Calculated properties

At the r2SCAN level, SmIrSb (Pnma, orthorhombic) shows a shear elastic modulus of 53.3 GPa, a Young's modulus of 141 GPa, a Poisson's ratio ν of 0.32, a mass density of 11.7 g cm⁻³, a bulk modulus of 129 GPa and a universal anisotropic index of 0.34.
At the r2SCAN level, NbCoAs (Pnma, orthorhombic) shows a shear elastic modulus of 96.9 GPa, a Young's modulus of 253 GPa, a Poisson's ratio ν of 0.30, a mass density of 9.01 g cm⁻³, a bulk modulus of 213 GPa and a universal anisotropic index of 0.21.